Simulation summary

Formula; Symmetry; Case; Functional; Distance from the Si atom to its nearest neighbour, S (charge +1) [Å]; Displacement of the Si atom from the lattice site (charge +1) [Å]; Distance from the Si atom to its nearest neighbour, S (charge -1) [Å]; Displacement of the Si atom from the lattice site (charge -1) [Å]
stibnite antimony trisulfide; Pnma, no. 62; Si-on-Sb substitution, Wyckoff position 4c, coordinated by 5 S at an average distance of 2.70 Å; DD-RSH-CAM; 2.10; 1.06; 2.27; 0.17